DFT results

With r²SCAN, we obtain for an O atom (bonded to 1 Ga and 2 Zn; to 1 In, 1 Ga and 1 Zn without the defect; 2.87 Å from the defect) at interstitial H (charge -1; as a hydroxyl; nearest metals Zn at 2.4 Å, Ga at 2.6 Å, In at 2.6 Å, In at 2.7 Å and Ga at 2.9 Å) in low-density a-InGaZnO4 (ρ = 5.24 g/cm³) (remark: not checked against measurements; a learned potential made the glass; metals trap two of the electrons, and in HSE06 such forms are almost never as stable as charge +1; without the cell's charged background, about 0.2 eV higher per unit of positive charge; with the core hole its sign may differ) an initial-state ΔBE(O 1s) vs. the O mean in the defect-free film of -0.75 eV and an initial-state contribution to the O 1s binding energy shift, referenced to the same atom with no defect present of -0.45 eV.